First-principles data

Q: What does SevenNet-l3i5 (machine-learned potential) give for a K_Ca center in cubic perovskite calcium metastannate (on 1 of 8 sublattice sites)?
A: The substitution energy is 2.7 eV.

Task: estimate the r2SCAN+rVV10 result for a Si_As center in aluminium arsenide (on 1 of 27 sublattice sites) (remark: doubtful: it includes the strain energy of another functional's geometry).
Answer: substitution energy 2.5 eV

Q: What does LDA give for C substituting for N in w-BN in P63mc (1 in 18)?
A: The substitution energy is 5.1 eV.

Q: What does r2SCAN+D3(BJ) give for a Ge_In center (next to 1 In and 3 Te) in GaIn₃Se₂Te₂ in P3m1, no. 156 (on 1 of 12 sublattice sites)?
A: The substitution energy is 1.5 eV.

Task: estimate the r2SCAN+D3(BJ) result for a Si_P center in gallium monophosphide (on 1 of 16 sublattice sites) (remark: doubtful: it includes the strain energy of another functional's geometry).
Answer: substitution energy 2.1 eV

Task: estimate the MACE-MPA-0 (machine-learned potential) result for an As_Si center (site 5 of 9) in GeSi₉ in R3m, no. 160 (on 1 of 36 sublattice sites).
Answer: substitution energy 0.2 eV

Q: What does MACE-MPA-0 (machine-learned potential) give for a C_N center (4-fold site) in BaN₂Si in P2₁/c, no. 14 (on 1 of 16 sublattice sites)?
A: The substitution energy is 2.8 eV.

Q: What does GGA-PBEsol give for N substituting for C in rock-salt HfC in Fm-3m (1 in 16)?
A: The substitution energy is -2.4 eV.

Q: What does GGA-PBEsol give for Bi substituting for Ge in Sn3Ge2SiN8 in Imm2 (1 in 4) (remark: doubtful: it includes the strain energy of another functional's geometry)?
A: The substitution energy is 2.9 eV.

Task: estimate the r2SCAN+D3(BJ) result for Cd substituting for Al (site 2 of 3) in Ga5Al3Se8 in P3m1 (1 in 12).
Answer: substitution energy 1.3 eV

Q: What does MACE-MPA-0 (machine-learned potential) give for a Ti_Hf center in CHf₂O in R3̄m, no. 166 (on 1 of 14 sublattice sites)?
A: The substitution energy is 0.1 eV.

Q: What does PET-OMat-S (machine-learned potential) give for a Br_S center (next to 3 Mg and 1 Zn) in CdMg₂S₄Zn in R3m, no. 160 (on 1 of 16 sublattice sites)?
A: The substitution energy is 0.8 eV.

Task: estimate the PET-OMat-S (machine-learned potential) result for Ag substituting for K in perovskite KMgF3 in Pm-3m (1 in 7).
Answer: substitution energy 4.0 eV

Task: estimate the PET-MAD-S 1.6 (machine-learned potential) result for an Al_Sn center in CHf₂Sn MAX phase in P6₃/mmc, no. 194 (on 1 of 8 sublattice sites).
Answer: substitution energy 0.1 eV

Q: What does PET-MAD-S 1.6 (machine-learned potential) give for Ga substituting for Hg in CdHgTe2 in P3m1 (1 in 9)?
A: The substitution energy is -0.5 eV.

Task: estimate the r²SCAN result for an Ag_Cd center in Br₄CdHg in P4̄m2, no. 115 (+2% biaxial strain in the (001) plane, 1/4 doping) (remark: doubtful: it includes the strain energy of another functional's geometry).
Answer: substitution energy 2.8 eV

Q: What does PET-OMAD-S+D3(BJ) (machine-learned potential) give for a B_C center in a sheet of carbon (on 1 of 54 sublattice sites)?
A: The substitution energy is 0.9 eV.

Task: estimate the LDA result for a Sb_Sn center in Si₃Sn in P3m1, no. 156 (on 1 of 9 sublattice sites) (remark: doubtful: it includes the strain energy of another functional's geometry).
Answer: substitution energy 0.5 eV

Q: What does GGA-PBEsol give for Hg substituting for Al in AlB2 in P6/mmm (1 in 8)?
A: The substitution energy is 3.8 eV.

Q: What does GGA-PBEsol give for S substituting for N in ScAlN2 in R-3m (1 in 14)?
A: The substitution energy is 2.3 eV.

Q: What does PBE+D4 give for a Ga_Si center (site 3 of 3) in barium silicide in Pnma, no. 62 (on 1 of 16 sublattice sites) (remark: doubtful: it includes the strain energy of another functional's geometry)?
A: The substitution energy is 0.4 eV.

Task: estimate the GGA-PBEsol result for an Y_Ga center in corundum-type gallium sesquioxide (on 1 of 16 sublattice sites).
Answer: substitution energy -3.2 eV

Q: What does PBE+D3(BJ) give for an I_S center in In₂SSe in R3m, no. 160 (on 1 of 7 sublattice sites)?
A: The substitution energy is 1.2 eV.

Task: estimate the GGA-PBE result for Ta substituting for Nb in WC-type NbN in P-6m2 (1 in 18).
Answer: substitution energy 0.0 eV